We ran r2SCAN+rVV10 fit to orders, mean field on CrAt3 (#148) and found that its mean-field TC from exchange constants fitted to the energies of magnetic configurations is 169 K. We ran r2SCAN fit to orders on LiAlVO3 (#5) (transition: Curie) and found that its mean-field TC from exchange constants fitted to the energies of magnetic configurations is 1525 K, its θCW (fit to energies of magnetic configurations) is -1619 K and its magnon band width W_mag (fit to spin configurations) is 259 meV. We ran r2SCAN+U fit to orders on Fe2O3 (ferric oxide) (#74) (transition: Curie) and found that its mean-field TC from exchange constants fitted to the energies of magnetic configurations is 1153 K, its θCW (fit to energies of magnetic configurations) is -1192 K, its magnon band width W_mag (fit to spin configurations) is 161 meV and its spin-wave stiffness D from energy mapping is 865 meV Å². Measurements on Fe2O3 (hematite, R-3c) find a Curie-Weiss temperature of -2940 K. When FeOF (iron oxyfluoride) (#8) (transition: Curie) is calculated with r2SCAN+U fit to orders, mean field, the mean-field TC from exchange constants fitted to the energies of magnetic configurations is 814 K. When NaLiMnO3 (#12) is calculated with r2SCAN+U fit to orders, mean field, the mean-field TC from exchange constants fitted to the energies of magnetic configurations is 30 K. We ran r2SCAN+U fit to orders on KCo2F6 (#216) (transition: Curie) and found that its mean-field TC from exchange constants fitted to the energies of magnetic configurations is 430 K. We ran r2SCAN+U fit to orders, mean field on MnF3 (C2/c) (transition: Curie) and found that its mean-field TC from exchange constants fitted to the energies of magnetic configurations is 216 K. We ran r2SCAN+U fit to orders, mean field on rhombohedral La2NiMnO6 (R-3) and found that its mean-field TC from exchange constants fitted to the energies of magnetic configurations is 381 K. When Cs2CrI4 (Cmce) is calculated with r2SCAN+rVV10 fit to orders, mean field, the mean-field TC from exchange constants fitted to the energies of magnetic configurations is 674 K. We ran r2SCAN+U fit to orders, mean field on MnGa4O8 (#12) and found that its mean-field TC from exchange constants fitted to the energies of magnetic configurations is 94 K. We ran r2SCAN+U fit to orders, mean field on LaMnO3 (lanthanum manganite) (#14) and found that its mean-field TC from exchange constants fitted to the energies of magnetic configurations is 858 K. When VOF (vanadium(III) oxyfluoride) (#14) is calculated with r2SCAN+U fit to orders, mean field, the mean-field TC from exchange constants fitted to the energies of magnetic configurations is 317 K. When K2Mn3F12 (#166) (transition: Curie) is calculated with r2SCAN+U fit to orders, mean field, the mean-field TC from exchange constants fitted to the energies of magnetic configurations is 343 K. We ran r2SCAN+U fit to orders, mean field on CoMnF4 (#65) (transition: Curie) and found that its mean-field TC from exchange constants fitted to the energies of magnetic configurations is 87 K. When NiMnAc2O6 (#225) (transition: Curie) is calculated with r2SCAN+U fit to orders, mean field, the mean-field TC from exchange constants fitted to the energies of magnetic configurations is 531 K. We ran r2SCAN fit to orders, mean field on CsTiVF6 (#74) (transition: Curie) and found that its mean-field TC from exchange constants fitted to the energies of magnetic configurations is 132 K. We ran r2SCAN+U fit to orders, mean field on FeOCl (iron oxychloride) (#8) (transition: Curie) and found that its mean-field TC from exchange constants fitted to the energies of magnetic configurations is 529 K. When Ac2CoMnO6 (#12) is calculated with r2SCAN+U fit to orders, mean field, the mean-field TC from exchange constants fitted to the energies of magnetic configurations is 497 K. We ran r2SCAN+U fit to orders on Li3FeO4 (I-42m) (transition: Curie) and found that its mean-field TC from exchange constants fitted to the energies of magnetic configurations is 90 K, its θCW (fit to energies of magnetic configurations) is 90 K, its magnon band width W_mag (fit to spin configurations) is 28 meV and its spin-wave stiffness D from energy mapping is 69 meV Å². When BaCrF4 (R-3) (transition: Curie) is calculated with r2SCAN+U fit to orders, mean field, the mean-field TC from exchange constants fitted to the energies of magnetic configurations is 84 K. When RbCrF3 (#152) (transition: Curie) is calculated with r2SCAN+U fit to orders, mean field, the mean-field TC from exchange constants fitted to the energies of magnetic configurations is 135 K. We ran r2SCAN+U fit to orders on CoFe4GaO8 (#10) (transition: Curie) and found that its mean-field TC from exchange constants fitted to the energies of magnetic configurations is 299 K, its θCW (fit to energies of magnetic configurations) is -104 K, its magnon band width W_mag (fit to spin configurations) is 96 meV and its spin-wave stiffness D from energy mapping is 67 meV Å². When KNiCrF6 (#216) (transition: Curie) is calculated with r2SCAN+U fit to orders, mean field, the mean-field TC from exchange constants fitted to the energies of magnetic configurations is 141 K. We ran r2SCAN+U fit to orders, mean field on NiMn(CO3)2 (#148) (transition: Curie) and found that its mean-field TC from exchange constants fitted to the energies of magnetic configurations is 41 K. We ran r2SCAN+U fit to orders on Mn2VO6 (#136) (transition: Curie) and found that its mean-field TC from exchange constants fitted to the energies of magnetic configurations is 279 K, its θCW (fit to energies of magnetic configurations) is 92 K, its magnon band width W_mag (fit to spin configurations) is 289 meV and its spin-wave stiffness D from energy mapping is 66 meV Å². We ran r2SCAN+U fit to orders, mean field on Mn2CrF6 (#12) (transition: Curie) and found that its mean-field TC from exchange constants fitted to the energies of magnetic configurations is 34 K. We ran r2SCAN+U fit to orders, mean field on AlCrO3 (R3c) (transition: Curie) and found that its mean-field TC from exchange constants fitted to the energies of magnetic configurations is 99 K. When KCr(SO4)2 (P-3) is calculated with r2SCAN+U fit to orders, mean field, the mean-field TC from exchange constants fitted to the energies of magnetic configurations is 9 K. We ran r2SCAN+U fit to orders on MnO2 (manganese dioxide) (#10) (transition: Curie) and found that its mean-field TC from exchange constants fitted to the energies of magnetic configurations is 168 K and its θCW (fit to energies of magnetic configurations) is 70 K. Experiment gives MnO2 (phase not stated) a Curie-Weiss temperature of -480 K. When calcite-type vanadium borate is calculated with r2SCAN+U fit to orders, mean field, the mean-field TC from exchange constants fitted to the energies of magnetic configurations is 79 K. We ran r2SCAN+U fit to orders, mean field on KPdCrF6 (#163) and found that its mean-field TC from exchange constants fitted to the energies of magnetic configurations is 32 K. We ran r2SCAN+U fit to orders, mean field on MnFeO4 (#109) (transition: Curie) and found that its mean-field TC from exchange constants fitted to the energies of magnetic configurations is 665 K.